Computed values

| Crystal | Symmetry | System | Theory | Result |
|---|---|---|---|---|
| Ni4GeSi3 | Pm | +1.5% uniaxial strain along [100] | GGA-PBE | volume per atom 13 Å³ per atom |
| SnSi3 | P-4m2 | - | PBE0@PBE | calculated Eg (direct) 1.575 eV |
| Cu2ZnSnS3Se | P1 | P1 ordering, 50% unlike pairs | r²SCAN | cell length a 5.479 Å; cell length b 5.484 Å; cell parameter along the c axis 6.710 Å; density 4.903 g/cm3; average nearest-neighbor distance ⟨dNN⟩ 2.335 Å |
| GaAlN2 | P3m1 | (0001) biaxial strain, ε = +1.6% | LDA | average electron effective mass 0.25 m_0 |